Computed values

interstitial F in amorphous In-Ga-Zn oxide (In:Ga:Zn = 1:3:2), at a site where it rests at charge -1 as a fluoride ion, with F bonded to Ga at 1.87 Å, Zn at 2.27 Å, Fermi level at the conduction band minimum, against ½F2 by HSE06 (remark: a learned potential made the glass; not checked against measurements; one site in one model) → formation energy of the defect in the -1 charge state -3.25 eV
Rh(acac)(CO) adsorbed on Rh(111), acac: acetylacetonate by RPBE//rev-vdW-DF2 (remark: the same calculation in rev-vdW-DF2 missed its lab check) → ΔE_form (ref. Rh(s), CH4(g), H2O(g), H2(g)) 8.43 eV
CH2C(CH)N adsorbate on Mo(111) by rev-vdW-DF2 (remark: this method missed its lab check) → formation energy relative to CH4(g), NH3(g) and H2(g) 1.86 eV
CH2C(CH)C(CH2)CH2 adsorbed on Ru/Si-terminated CsCl-type RuSi(110) by RPBE//rev-vdW-DF2 (remark: the same calculation in rev-vdW-DF2 missed its lab check) → formation energy referenced to gas-phase CH4 and H2 9.02 eV